{"compound": "a free-standing (001) film of 6 cation layers cut from monoclinic (P21/c) ZrO2", "system": "at +3% biaxial strain, bare", "method": "HSE06 on r²SCAN+rVV10 geometries", "remark": "not checked against measurements; the k-mesh can miss a band edge", "energy from the valence band maximum to the vacuum level (average of both surfaces) [eV]": 7.83, "electron affinity referenced to the mean vacuum level of the two surfaces [eV]": 2.75, "calculated energy gap (counting any surface states) [eV]": 5.08}
{"compound": "isolated slab with 6 metal-atom layers built from bulk ferroelectric Pca21 Hf0.5Zr0.5O2 in the (100) orientation", "system": "polar axis c, Hf and Zr in alternate planes, with 2 HCl taken up on each face per 26 Å² cell", "method": "r²SCAN+rVV10", "remark": "not checked against measurements; sensitive to the arrangement of H; the k-mesh can miss a band edge", "IP of the P+ surface [eV]": 7.73, "IP (P⁻ surface) [eV]": 7.97, "EA (positive polar face) [eV]": 4.20, "χ (P⁻ surface) [eV]": 4.44, "calculated energy gap (counting any surface states) [eV]": 3.53}
{"compound": "isolated slab with 8 metal-atom layers built from bulk P42/nmc HfO2 in the (112) orientation", "system": "indexed on a 3.6 × 3.6 × 5.2 Å cell, 2×1 cell, bare", "method": "one-shot HSE06 on r²SCAN+rVV10 orbitals and geometries", "remark": "this method missed its lab check; it may have no barrier to the lower form; only metastable; the k-mesh can miss a band edge", "bulk-referenced ionization potential (average of the two surfaces) [eV]": 7.97}